compound & space group & case & method & highest power factor over relaxation time (300 K) [×10¹⁰ W/(m K² s)] & highest power factor over relaxation time (600 K) [×10¹⁰ W/(m K² s)] & highest power factor over relaxation time (900 K) [×10¹⁰ W/(m K² s)] \\
\hline
Cu2Ga2SeS3 & C2 & electrons & r2SCAN + spin-orbit coupling & 1.5 & 4.1 & 7.7 \\
Cu2MgSiS4 & Pmn21 & electrons & r2SCAN + spin-orbit coupling & 15 & 36 & 51 \\